Simulation summary

- Ti3Ru2Al (space group P4/mmm), on the lattice of Ti3Cu2Al: GGA-PBEsol bulk modulus 186 GPa
- Lu2ZnNi2 (space group Immm): HSE near-Fermi-level density of states (DOS, window half-width ≈ 0.2 eV) 0.453 states/eV per atom
- ZrTi7N4 (space group Amm2), +2.4% uniaxial strain along [100], other dimensions held: PET-OMat-S (machine-learned potential) strain energy 8.412 meV atom⁻¹, longitudinal stress in uniaxial tension (+) or compression (−) 8.481 GPa
- Y3Ge7 (space group Cmmm), +1.2% biaxial strain in the (001) plane: PET-OMat-S (machine-learned potential) strain energy 2.253 meV atom⁻¹, mean in-plane stress σ_∥ (positive = tensile) 1.406 GPa